Compound & Symmetry & Case & Functional & Remark & Result \\
\hline
Au1 Ba1 Ge1 & #194 & neutral Ge vacancy, cell size N$_{atoms}$ = 24 & HISS & - & density of states within about 0.4 eV of the Fermi level 0.519 states/eV per atom \\
PdAu & Pmma & neutral Pd-on-Au antisite, 32-atom cell & DFT-PBEsol & - & density of states within about 0.4 eV of the Fermi level 1.036 states/eV per atom \\
Ge4 Nb3 Ti3 & #5 & Ga substituting for Ge (site 2 of 3), 1/12 substitution & DFT-r2SCAN & - & density of states within about 0.4 eV of the Fermi level 0.427 states/eV per atom \\
plutonium ditelluride & #129 & neutral Pu vacancy, cell size N$_{atoms}$ = 24 & DFT-r2SCAN & doubtful: the cell isn't fully relaxed & density of states within about 0.4 eV of the Fermi level 0.796 states/eV per atom; spin polarisation near the Fermi level 73.80 %; net spin moment of the cell 34.35 μB; largest spin moment on one atom 4.989 μB \\